Calculated properties

| compound | symmetry | functional | shear modulus [GPa] | E [GPa] |
|---|---|---|---|---|
| La2YTaO5Se2 | Cmcm | DFT (r2SCAN) | 45 | 119 |
| NiAl3Si2O10 | P-1 | DFT (r2SCAN) | 113 | 282 |
| CrTc9As19Te | Pm, no. 6 | r2SCAN+rVV10 | 88 | 218 |
| Sc2Ni2Pd7Zn7 | Cmmm | DFT (r2SCAN) | 56 | 150 |